Simulation summary

compound, system, method, remark, result
gaseous [Zr(OMe)4]2, -, PBE0-D3(BJ), -, "shortest Zr-O distance, centre to ligand 1.927 angstrom; longest Zr-O bond length, centre to ligand 2.223 angstrom; intrinsic atomic orbital partial charge on the central zirconium 1.62 e; q(Zr) of the central atom from Bader analysis 2.68 e; distance between the two central atoms 3.575 angstrom"
gaseous Zr(OMe)4(NMe3), -, PBE0-D3(BJ), -, "shortest Zr-O distance, centre to ligand 1.930 angstrom; longest Zr-O bond length, centre to ligand 1.971 angstrom; R(Zr-N), central atom-ligand 2.508 angstrom; intrinsic atomic orbital partial charge on the central zirconium 1.61 e; q(Zr) of the central atom from Bader analysis 2.65 e"
gaseous Zr(OMe)4⁻, "doublet, anion of: tetramethoxozirconium", ωB97X-D3(BJ), the ion is at best metastable, shortest center-to-ligand Zr-O distance 2.022 angstrom; center-to-ligand d_max(Zr–O) 2.038 angstrom; smallest ∠(O–Zr–O) 90 deg; max. bond angle O-Zr-O 155 deg
gaseous Zr(OMe)4(OH2)⁺, "doublet, cation of: aquatetramethoxozirconium", ωB97X-D3(BJ), -, shortest center-to-ligand Zr-O distance 1.905 angstrom; center-to-ligand d_max(Zr–O) 2.279 angstrom; smallest ∠(O–Zr–O) 84 deg; max. bond angle O-Zr-O 173 deg